Simulation summary

crystal & space group & theory & remark & ΔH$_f$ [eV per atom] \\
\hline
LaTi2AlC & P4/mmm & r2SCAN meta-GGA & - & -0.19 \\
CaMg$_2$As$_2$ & P$\bar{3}$m1 & r2SCAN meta-GGA & - & -1.14 \\
Fr$_2$LiTl$_3$Cl$_6$ & Amm2 & r²SCAN+rVV10 & - & -1.57 \\
InBi$_2$Te & P$\bar{1}$ & DFT-LDA & doubtful: it includes the strain energy of another functional's geometry & -0.10 \\
RbRhO2 & R-3m & SevenNet-0 (machine-learned potential) & - & -0.97 \\
Zr$_2$Nb$_2$CN$_3$ & Cmmm & MACE-MPA-0 (machine-learned potential) & - & -1.20 \\
WRu$_3$In$_2$ & P4/mmm & r2SCAN meta-GGA & - & -0.02 \\
CuGeF$_6$ & P$\bar{1}$ & HSE06 hybrid DFT & doubtful: it includes the strain energy of another functional's geometry & -2.29 \\
ZrNbC2 & R-3m & DFT (PBEsol) & - & -0.81 \\
YZnSbO & R$\bar{3}$m & r2SCAN meta-GGA & - & -1.80 \\
Tl$_2$Ga$_2$STe$_3$ & P3m1 & HSE06+D3(BJ) & - & -0.25 \\
KAg2PS4 & I-42m & WC & - & -0.54 \\
ScCoSi & P4/nmm & DFT (PBEsol) & - & -0.86 \\
SbGa$_3$NAs$_3$ & Pm & r2SCAN meta-GGA & - & -0.08 \\
Cu$_2$AuIn$_2$ & P3m1 & WC & - & -0.09 \\
Al$_8$PAs$_7$ & R3m & r2SCAN meta-GGA & - & -0.64 \\